DFT results

At the ωB97M-V/SMD//B3LYP-D4 with no outer waters level, [GeF₄(OH)(H₂O)]- (solvent: water) (singlet state, octahedral geometry) shows a smallest WBI between Ge and a bonded F atom of 0.51, a Ge–F Wiberg bond index (highest value) of 0.54, a Wiberg bond order of the Ge–hydroxide bond of 0.67 and a Wiberg bond index (WBI) of the Ge–water bond of 0.31.